Simulation summary

formula  symmetry  case  method  remark  result  experimental value
Zn₆S₅Se  No. 160  -  PBEsol  -  lowest ω_opt(Γ) (< 0 if imaginary) 38.50 cm⁻¹; average lattice thermal conductivity at 300 K 18.67 W/(m·K); lattice thermal conductivity perpendicular to the c axis at 300 K 20.65 W/(m·K); κ_L,c(300 K) 14.71 W/(m·K); κ_l,avg (300 K, no isotope scattering) 19.77 W/(m·K)  -
InSbSSe2  P3m1  +1.5% shear strain between [11-20] and [1-100]  HSE06+D3(BJ)  -  lowest ω_opt(Γ) (< 0 if imaginary) 43.39 cm⁻¹  -
lanthanum disilicide  No. 141  on the lattice of YSi2  PET-OMat-S (machine-learned potential)  -  lowest ω_opt(Γ) (< 0 if imaginary) 117.0 cm⁻¹  -
TaMn₄Ru  No. 216  -2% biaxial strain in the (111) plane  r2SCAN  -  lowest ω_opt(Γ) (< 0 if imaginary) 114.8 cm⁻¹  -
Pd5GaSe  P4/mmm  -  PBEsol  -  lowest ω_opt(Γ) (< 0 if imaginary) 86.05 cm⁻¹  -
KAuTe₂  No. 127  -  PET-OMat-S (machine-learned potential)  -  lowest ω_opt(Γ) (< 0 if imaginary) 15.42 cm⁻¹; average lattice thermal conductivity at 300 K 0.879 W/(m·K); lattice thermal conductivity perpendicular to the c axis at 300 K 0.234 W/(m·K); κ_L,c(300 K) 2.168 W/(m·K); κ_l,avg (300 K, no isotope scattering) 0.882 W/(m·K)  -
Ta₄CoP  No. 97  -  PET-OMat-S (machine-learned potential)  -  lowest ω_opt(Γ) (< 0 if imaginary) 67.18 cm⁻¹  -
gallium nitride  -  +1.2% uniaxial strain along [1-100]  PBEsol  -  lowest ω_opt(Γ) (< 0 if imaginary) 137.7 cm⁻¹; average lattice thermal conductivity at 300 K 207.5 W/(m·K); lattice thermal conductivity perpendicular to the c axis at 300 K 207.9 W/(m·K); κ_L,c(300 K) 206.5 W/(m·K); κ_l,avg (300 K, no isotope scattering) 280.6 W/(m·K)  GaN (P63mc): thermal conductivity = 200 W/(m K) (single crystal, 1e+18 carriers per cm³, in the basal plane, 298 K, n-type, laser flash); unstrained GaN (P63mc): thermal conductivity = 200 W/(m K) (along c); unstrained GaN (wurtzite, P63mc): thermal conductivity = 2.3 W/(cm K) (298 K)
NiTi  No. 11  -  MEAM (force field)  doubtful: it relaxed to a cell whose proportions differ from the given one's by over 8%  lowest ω_opt(Γ) (< 0 if imaginary) 194.8 cm⁻¹  -
W₆B₃C  No. 38  -  PBEsol  -  lowest ω_opt(Γ) (< 0 if imaginary) 82.59 cm⁻¹  -
InClBr₂  No. 1  -  rVV10  -  lowest ω_opt(Γ) (< 0 if imaginary) 51.63 cm⁻¹  -
OsPdAs  F-43m  -  optB88-vdW  -  lowest ω_opt(Γ) (< 0 if imaginary) 178.5 cm⁻¹  -